First-principles data

When the aqueous cleavage of the Zn-O bond of Zn(OH)(H2O)2-OZn(OH)(H2O)2 (a cluster model of an oxide of In, Ga, Zn or Sn, such as IGZO or ITO) by acid hydrolysis with H3O⁺ (3 more waters included explicitly, 1 mol dm⁻³ etchant, proceeds by hydrolysis) is calculated with ωB97M-V/SMD//B3LYP-D4 (remark: this method missed its lab check; the metal has fewer neighbors than in many solids, so may react far more easily than its film; the metal may hold too few waters; ωB97M-V's barriers on metals are below measured ones; forms with a further bridge, which can be much lower, were left out), the in vacuo electronic energy contribution to the free energy of activation at 25 °C is 23.8 kJ mol⁻¹, the continuum solvation term of the activation Gibbs energy ΔG‡ at 25 °C is 13.4 kJ mol⁻¹ and the ΔZPE‡ at 25 °C is -3.1 kJ mol⁻¹.

We ran RPBE-D3//r2SCAN+rVV10 on Zr(NEtMe)4 adsorbed on a free monolayer of MoS2, with one top S in 16 missing (undissociated, 0.72 molecules/nm²) (remark: not checked against measurements; the gap nearly closes, so it's sensitive to the cell and method) and found that its E_ad (negative values indicate attraction to the surface) is -1.11 eV.

We ran PBEsol on r2SCAN geometries on dissolved Mg in HfN in Fm3̄m, cubic (element-rich limits at μ_i = μ_i(pure element) or where a vacancy formation energy reaches zero, other compounds neglected) (remark: not checked against measurements) and found that its activation energy for interstitial diffusion at equilibrium under Hf-rich conditions, referenced to the most stable site is 10.88 eV and its activation energy for interstitial diffusion at equilibrium under N-rich conditions, referenced to the most stable site is 12.78 eV.

We ran RPBE-D3//r2SCAN+rVV10 on HNMe2 adsorbed on GaAs(110), with one OH on each top Ga and one H on each top As (coverage 0.74 per nm², reacted: C2H8N (with H from the surface, unbound)) (remark: not checked against measurements; the surface is metastable, as it has a lower form; other products may be lower) and found that its energy change on reactive adsorption of the gas-phase molecule (negative if exothermic) is -1.57 eV.

We ran RPBE at r2SCAN's lattice on H in an interstitial position paired with a Be substitutional in cubic diamond (C) (charge 0, Cs symmetry, local vibrational mode: the highest of 3, an asymmetric C-H-Be stretch) (remark: may depend on the cell's size and k-points) and found that its wave number within the harmonic approximation is 2747 cm⁻¹.

We ran r²SCAN on an In atom (bonded to 6 O; 3.92 Å from the defect) at interstitial H (charge -1; as a hydroxyl; nearest metals Ga at 2.3 Å, In at 2.6 Å, In at 2.7 Å, Ga at 2.7 Å and Ga at 2.7 Å) in In-Ga-O in the amorphous phase (In:Ga at. ratio 1:1) (remark: such values missed their lab check, which had only other elements; a learned potential made the glass; metals trap two of the electrons, and in HSE06 such forms are almost never as stable as charge +1; includes a lasting rearrangement of the glass) and found that its C_Q (e²qQ/h) of ¹¹⁵In is 129 MHz and its electric-field-gradient (EFG) asymmetry η is 0.30.

We ran HSE on N replacing O paired with Mg replacing Ti in anatase (O₂Ti) (charge 0, spin 1/2, about Cs symmetry, nucleus: Ti with 6 O at 1.90 to 1.97 Å, 4.5 Å from the atom with the most spin, mean of 2 alike) and found that its principal titanium-47 hyperfine parameter closest to zero is -0.37 MHz, its ⁴⁷Ti hyperfine matrix eigenvalue with the second-largest absolute value is -0.39 MHz, its principal titanium-47 hyperfine parameter of greatest magnitude is -0.68 MHz and its core-polarization contribution to the ⁴⁷Ti isotropic hyperfine coupling is 0.00 MHz.

When the In vacancy paired with N replacing O in bixbyite In₂O₃ in Ia3̄, cubic (charge +2, C1 symmetry, further mode above the host's phonon bands: the 2nd highest of 4 calculated, largest on an O with 3 In as neighbours) is calculated with r²SCAN (remark: the defect has a further local mode, which wasn't calculated), the wave number within the harmonic approximation is 673 cm⁻¹.